With r2SCAN+rVV10, we obtain for La,P-codoped polar orthorhombic Hf0.5Zr0.5O2 (Pca2₁) with 6.25% La and 6.25% P on the cation sites (fully relaxed, one Hf14Zr14La2P2O64 special quasirandom structure (SQS), single-domain, x_1 along the long axis and x_3 along P, with P referenced to fluorite) (remark: not checked against measurements; the polar phase is strongly distorted; a more distorted form of the stress-free polar phase is lower; functionals disagree widely) a 33 component of the piezoelectric stress tensor e of -1.79 C m⁻².